Within HSE06, a vacancy on an O site in a stack of m-HfO2(001) with TaN(001) electrodes on both sides (4.6 Å from the electrode's outer plane at interface 2, in the monoclinic HfO2, at a site bonded to 3 Hf, 7.5×10¹³ per cm²) (remark: one site in one model; unstable Bader basins) is found to have a number of electrons the electrode gains from the defect, from Bader analysis of -0.01. Within HSE06, O vacancy in monoclinic HfO2(010) stack with TiN(001) electrodes and 3.7 extra O per nm² (7.0 Å from the electrode's outer plane at interface 1, in the monoclinic HfO2, at a site bonded to 4 Hf, 9.4×10¹³ per cm²) (remark: one site in one model) is found to have a number of electrons the electrode gains from the defect, from Bader analysis of 1.15 and a shortest distance across the vacancy, Hf-Hf of 3.64 Å. interstitial H in a stack of orthorhombic Hf0.5Zr0.5O2 between TiN(111) electrodes (1.8 Å from the electrode's outer plane at interface 1, 6.3×10¹³ per cm²) was studied in PBEsol (remark: one site in one model), where its number of electrons the electrode gains from the defect, from Bader analysis equals 0.14 and its net Bader charge of the H atom equals -0.63 e. N_i in an a-SiO2 stack between TaN(001) electrodes with 4.0 O/nm² in excess (2.0 Å from the electrode's outer plane at interface 1, 8.0×10¹³ per cm²) was studied in HSE06 (remark: one site in one model), where its number of electrons the electrode gains from the defect, from Bader analysis equals -1.21 and its net Bader charge of the N atom equals -1.62 e. interstitial N in a stack of monoclinic HfO2(010) between W(110) electrodes with 5.6 more O per nm² (1.7 Å from the electrode's outer plane at interface 1, 9.4×10¹³ per cm²) was studied in LAK (remark: one site in one model; the defect moves or rebonds away from this site), where its number of electrons the electrode gains from the defect, from Bader analysis equals -1.37 and its net Bader charge of the N atom equals -1.62 e. Within PBEsol, interstitial O in a stack of amorphous HfO2 and amorphous SiO2 between TiN(001) electrodes with 1.7 more O per nm² (2.0 Å from the electrode's outer plane at interface 2 (with the amorphous SiO2), 8.6×10¹³ per cm²) (remark: one site in one model) is found to have a number of electrons the electrode gains from the defect, from Bader analysis of -0.79 and a net Bader charge of the O atom of -1.13 e. interstitial O in a stack of a-Al2O3 between W(110) electrodes, O-enriched by 6.2 per nm² (1.3 Å from the electrode's outer plane at interface 2, 8.8×10¹³ per cm²) was studied in LAK (remark: one site in one model; unstable Bader basins), where its number of electrons the electrode gains from the defect, from Bader analysis equals -1.16 and its net Bader charge of the O atom equals -1.39 e.